PBE+rVV10L run on InGaSe2Te (space group R3m, #160) finished: DOS near EF (about ±0.2 eV) = 0.270 states/eV per atom
rSCAN run on TaW2N3 (space group R32, #155) finished: DOS near EF (about ±0.2 eV) = 0.445 states/eV per atom
r2SCAN meta-GGA run on TaNbVC2 (space group R3m, #160), under uniaxial strain of +0.75% in the [0001] direction finished: DOS near EF (about ±0.2 eV) = 0.374 states/eV per atom, strain energy per atom = 0.847 meV atom⁻¹, uniaxial tensile stress (negative in compression) = 2.907 GPa
AM05 run on MgAg3 (space group Pm-3m, #221), at the lattice parameters of MgPd3 finished: DOS near EF (about ±0.2 eV) = 0.248 states/eV per atom, average Fermi velocity = 12.55 10⁵ m/s
rSCAN run on WMoP2I2 (space group P-6m2, #187) finished: DOS near EF (about ±0.2 eV) = 0.559 states/eV per atom
DFT-LDA run on In4PBi3 (space group Amm2) finished: DOS near EF (about ±0.2 eV) = 0.443 states/eV per atom
DFT (PBEsol) run on zincblende FeN, at 12 GPa (remark: doubtful) finished: DOS near EF (about ±0.2 eV) = 0.654 states/eV per atom, average Fermi velocity = 3.668 10⁵ m/s
DFT-LDA run on CoPt2Si6 (space group Immm, #71), at the lattice parameters of CoNi2Si6 finished: DOS near EF (about ±0.2 eV) = 0.145 states/eV per atom